Computed values

Calculations on a substitutional yttrium impurity at the titanium site (Y_{Ti}) (13-fold site) in Ti2Fe3As2 [#160] (dopant: Y, 25%) with DFT (PBEsol) (remark: doubtful: this method may have relaxed the cell to another structure than the given one) yield a total spin moment per cell of 0.291 μB and a maximum spin magnetic moment on a single atom of 0.232 μB.

With r2SCAN+D3(BJ), we obtain for a substitutional boron impurity at the carbon site (B_{C}) (site 1 of 4) in AgC6F5 [#63] (dopant: B, 8.33%) (remark: doubtful: two programs disagree under rVV10) a total spin moment per cell of 1 μB.

With DFT (r2SCAN), we obtain for a neutral vacancy on the oxygen sublattice (V_{O}) (next to 3 Y) in BaY2O4 [#63] (28-atom host supercell) a total spin moment per cell of 0.000 μB and a maximum spin magnetic moment on a single atom of 0.000 μB.

With DFT (PBEsol), we obtain for a substitutional rhenium impurity at the strontium site (Re_{Sr}) in cubic SrTiO3 [#221] (on 1 of 8 sublattice sites) (remark: doubtful: the cell's symmetry or starting geometry may have kept it from a lower structure) a total spin moment per cell of 5 μB and a maximum spin magnetic moment on a single atom of 3.900 μB.

With DFT (PBEsol), we obtain for a substitutional gold impurity at the zinc site (Au_{Zn}) (site 2 of 5) in MgZn5Te6 [#156] (on 1 of 15 sublattice sites) (remark: doubtful) a total spin moment per cell of 0.208 μB and a maximum spin magnetic moment on a single atom of 0.028 μB.

With r2SCAN+D3(BJ), we obtain for the neutral nitrogen interstitial (N_{i}) in Ti4SnTe8 [#166] (26-atom host supercell) (remark: doubtful: the moment doesn't fit the electron count, so bands are partly filled on this k-mesh) a total spin moment per cell of 0.777 μB and a maximum spin magnetic moment on a single atom of 0.569 μB.

Calculations on a substitutional gallium impurity at the nickel site (Ga_{Ni}) in trirutile NiTa2O6 (on 1 of 4 sublattice sites) with AM05+U yield a total spin moment per cell of 5.068 μB and a maximum spin magnetic moment on a single atom of 1.671 μB.

Calculations on the neutral phosphorus self-interstitial (P_{i}) in MgCu2P2O8 [#1] (26-atom host supercell) with GAM (remark: doubtful: the moment doesn't fit the electron count, so bands are partly filled on this k-mesh) yield a total spin moment per cell of 1.37 μB and a maximum spin magnetic moment on a single atom of 0.279 μB.